Simulation summary

LiBeAs (R-3m) by r2SCAN -> mass density 3.39 g/cm³, energy of cohesion 3.29 eV atom⁻¹; vs measured: LiBeAs (ZrSiS type, P4/nmm): density = 3.41 g/cm³ (single crystal)